First-principles data

MgZnO2 (P-4m2), +1.2% biaxial strain in the (001) plane
functional: GW (G₀W₀@PBE)
calculated bandgap: 3.57 eV
lab value: Mg0.5Zn0.5O (alloy): band gap 4.5 eV (film, metastable solid solution)

In₂SeS (Cm)
functional: HSE06@PBE
calculated bandgap: 1.29 eV